Ni impurity at the (111) Σ7 twist grain boundary in fcc Cu (solute in place of Cu, solute density per area 0.86 nm⁻²) was studied in DFT-r2SCAN (remark: the solute's site lies off the boundary plane; the solute changed the boundary's structure), where its shortest Ni-Cu contact equals 2.47 angstrom, its nickel solute charge by Bader partitioning equals -0.08 e and its Δδn (normal expansion, relative to clean GB) equals -0.01 angstrom.